DFT results

Crystal & Space group & Theory & Structural energy difference relative to the Pna21 form [meV per atom] \\
\hline
α-cristobalite SiO2 & - & non-SCC DFTB (tight binding) & 0.020 \\
MgSiN2 & R-3m & PBEsol & 214.5 \\
Sc2O3 & R-3c & r²SCAN+rVV10 & -64.42 \\